First-principles data

ωB97M-V/SMD//B3LYP-D4 run on aqueous cleavage of the Si-Si bond of SiH2-SiH2 in the ring SiH2(SiH2)5 (a cluster model of amorphous silicon) by water, in neat water with 3 additional explicit waters, associative route (remark: this method missed its lab check) finished: electronic energy ΔE of the product complex referenced to the free reactants = -78.4 kJ mol⁻¹
LAK on r2SCAN geometries run on amorphous phase of In-Ga-Zn-O with 3:1:2 cation stoichiometry, O atom (bonded to 3 In and 1 Zn; 3.80 Å from the defect) at interstitial H (charge -1; as H on metal; nearest metals Zn at 1.8 Å, In at 1.9 Å, In at 2.8 Å, Zn at 3.1 Å and Ga at 3.3 Å) (remark: such values missed their lab check; a learned potential made the glass; usually not the lowest form at this charge; the sign means little, as η is near 1) finished: ¹⁷O quadrupolar coupling constant C_Q = 1.05 MHz
CCSD(T)//ωB97X-D3(BJ) run on loss of H⁻ from ZrHCl2 on gas-phase electron attachment to leave neutral ZrCl2 (remark: not checked against measurements) finished: thermodynamic threshold energy at 0 K = 2.39 eV
transition-state theory on r2SCAN+rVV10 run on Ru(0001) (clean surface), reaction [C6H17N2Si]* + Ru(chd)(CO)3 → [C6H17N2Si]Ru(chd)(CO)2* + CO (Ru(chd)(CO)3 = tricarbonyl(1,3-cyclohexadiene)ruthenium) at a full inhibitor layer of bis(dimethylamino)dimethylsilane (bound by SiMe2(NMe2)2 → SiC6H17N2* + ½ H2; 1.9 per nm²), 1.57 nm² supercell, gas pressure 10 Pa (remark: not checked against measurements; a spectator ligand has slipped on or left its metal; from a constrained structure, not a true saddle; the true top may be higher; with estimated vibrations) finished: log10(r_net / s⁻¹) per site at 150 °C, competing reactions neglected = -20.8, log10(r_net / s⁻¹) per site at 250 °C, competing reactions neglected = -17.6, log10(r_net / s⁻¹) per site at 350 °C, competing reactions neglected = -15.4